Q: What does r2SCAN+rVV10 give for the (10-14) surface of ZnSnSbAs (R3m)?
A: The surface energy is 0.62 J/m².

Q: What does r²SCAN give for a (01-11)-oriented surface of Ti4Al2N (P-3m1, trigonal)?
A: The surface energy is 1.79 J/m².

Q: What does r2SCAN+rVV10 give for a (110)-oriented surface of Cs8Pb3Sn2S4 (P1, triclinic)?
A: The surface energy is 0.19 J/m².

Task: estimate the r²SCAN result for the (1-12) surface of LiAgSn2F10·2H2O (P1).
Answer: surface energy 0.26 J/m²

Task: estimate the r²SCAN result for a (100)-oriented surface of ordered Cs1.5Li0.5Sr3Si8 (I-42d, tetragonal) (remark: perhaps lowered by a distortion).
Answer: surface energy 0.39 J/m²

Task: estimate the r²SCAN result for a (112)-oriented surface of Mn3Fe (P4/mmm, tetragonal).
Answer: surface energy 2.13 J/m²

Task: estimate the r²SCAN result for a (120)-oriented surface of MnTe2 (Pnnm, orthorhombic).
Answer: surface energy 0.27 J/m²

Q: What does r²SCAN give for a (120)-oriented surface of FeInO3 (Pnma, orthorhombic)?
A: The surface energy is 1.31 J/m².